First-principles data

When ordered Cd0.5Zn0.5S [P3m1, no. 156] ((0001) in-plane biaxial strain of +2%, no out-of-plane cell relaxation) is calculated with PET-OMAD-S+D3(BJ) (machine-learned potential), the E(ε) − E(0) is 7.868 meV atom⁻¹ and the mean biaxial stress (tension positive) is 2.833 GPa.
When KCuH3 [I4/mmm] is calculated with WC, the mean atomic volume is 11.1 Å³/atom.
When Ag3NbSeTe3 [R3m] (Cm order with 50% unlike pairs) is calculated with DFT-HSE06, the energy relative to the R3m ordering is -0.004 meV atom⁻¹.
When ScZn4As2 [P4_2/mnm, no. 136] is calculated with DFT-HSE06, the computed VBM–CBM gap is 0.00 eV.
When Sr2CaBN3 [P4/mmm, no. 123] is calculated with DFT-r2SCAN, the mean atomic volume is 16.6 Å³/atom.
We ran DFT-PBEsol on RuTeSe [P2/m, no. 10] and found that its computed VBM–CBM gap is 0.00 eV.
We ran DFT-HSE06 on ordered Hg0.2Zn0.8Se0.2Te0.8 [Cm, no. 8] (pressure: 6 GPa) and found that its unit cell dimension a is 21.87 Å, its unit-cell edge length b is 4.190 Å, its unit-cell edge length c is 5.906 Å, its theoretical density is 6.692 g/cm^3, its average distance from each atom to its closest neighbor is 2.519 Å and its shortest Se nearest-neighbour distance is 2.411 Å.
We ran PET-OMAD-S (machine-learned potential) on Ba2CdN2 [I4/mmm, no. 139] and found that its mean atomic volume is 23.5 Å³/atom.
We ran DFT-r2SCAN on Cs2NaYbCl6 [Fm-3m] and found that its electron band mass is 1.22 m_0.
When Co3AgAl4 [P4/mmm, no. 123] (pressure: 1.5 GPa) is calculated with AM05, the mean atomic volume is 12.3 Å³/atom.
When BSiPN4 [R3, no. 146] is calculated with DFT-PBEsol, the electron band mass is 1.55 m_0.
When ordered HfVS0.5Se3.5 [P3m1, no. 156] is calculated with HSE06+D3(BJ), the magnetic moment is 0.17 Bohr magnetons per atom.
We ran DFT (LDA) on MnPt2Ni4 [C2/m] (remark: doubtful: it includes the strain energy of another functional's geometry) and found that its ΔEf is 0.00 eV per atom.
We ran DFT-PBEsol on Y2PdMn3In4 [P-4m2, no. 115] and found that its computed VBM–CBM gap is 0.00 eV.
We ran DFT-PBEsol on Rh5Co7 [P3m1] and found that its DOS near EF (about ±0.4 eV) is 1.208 states/eV per atom, its near-EF spin polarization is -11.01 % and its largest local magnetic moment (spin contribution) is 1.912 μB.
When Al4N3P [Cm, no. 8] is calculated with DFT-r2SCAN, the mean atomic volume is 12.6 Å³/atom.
We ran DFT-r2SCAN on Ga4B3N6P [R3m, no. 160] (fixed Al4B3N6P cell) and found that its average distance from each atom to its closest neighbor is 1.709 Å and its average distance from the Ga site to its first coordination shell is 1.876 Å.
When CoGaAl2 [Cmcm, no. 63] (under biaxial strain of -1% in the (010) plane) is calculated with DFT-r2SCAN, the mean atomic volume is 13.6 Å³/atom.
We ran DFT-PBEsol on Nb6MoCu5 [Immm] and found that its mean atomic volume is 15.0 Å³/atom.
When MnC18N5H16O4 [P-1, no. 2] is calculated with DFT-HSE06 (remark: doubtful), the harmonic average of the effective mass of holes over crystal directions is 1.810 m_0.
When corundum-type Mg4Ta2O9 [P-3c1, no. 165] (under biaxial strain of +1.5% in the (0001) plane) is calculated with B3LYP, the computed VBM–CBM gap is 6.09 eV.
When ScPt2Ga [Cmcm] is calculated with DFT-PBEsol, the ΔEf is -1.03 eV per atom.
When Y4Ni2ZnGa [R-3m, no. 166] is calculated with DFT-PBEsol, the wavenumber of the lowest-lying optical phonon at the Brillouin zone centre (negative if imaginary) is 54.28 cm⁻¹.
When D023 MnPd3 (under biaxial strain of +2% in the (100) plane) is calculated with DFT-r2SCAN, the computed VBM–CBM gap is 0.00 eV.